## N on Si's site near the interface of SiO2 on Si0.75Ge0.25(001) strained to Si, 8.1 Å from interface 1 on the Si0.75Ge0.25 side
DFT (r2SCAN) results
remark: one site in one model; shallow levels aren't counted
stable charge state q at EF = EV (Si0.75Ge0.25): 0.00 e
stable defect charge state at EF = EC of Si0.75Ge0.25: -1 e